1. Ta2AuZn (Cmm2): HSE06 calculated band gap 0.00 eV
2. CsCu2BiCl6 (R-3): HSE06 calculated smallest valence-to-conduction band gap at the same k-point 3.541 eV
3. TaNb2Au3 (P4/mmm): PBEsol (remark: without LO-TO splitting) highest Γ-point phonon frequency 186 cm^-1
4. Ti2Pt2GeSi (P-4m2): PET-OMAD-S (machine-learned potential) C44 82.46 GPa, isotropic Poisson ratio (VRH) 0.327, speed of sound (longitudinal, polycrystalline) 5.099 km s⁻¹, transverse elastic wave velocity in the polycrystal 2.586 km s⁻¹, Debye temperature Θ_D from the average sound velocity 336.1 K
5. ZnPbPAs (R3m): HSE06 N(E) within ~0.2 eV of E_F 0.015 states/eV per atom
6. Ti3Mg2 (R-3m): r2SCAN average volume per atom 18.9 Å^3/atom
7. Ag2HgGeS3Te (Cm), +3% biaxial strain in the (001) plane: r2SCAN wavenumber of the lowest-lying optical phonon at the Brillouin zone centre (negative if imaginary) 14.52 cm^-1
8. Ti3Au (I4/mmm), at the lattice parameters of Ti3Cu: r2SCAN average distance from each atom to its closest neighbor 2.718 Å, mean Au-site bond distance (CN = 12) 2.803 Å